Calculated properties

## Mo6C5 (C2/m)
r²SCAN results
Mo-site bond length averaged over the 5 nearest neighbours: 2.180 Å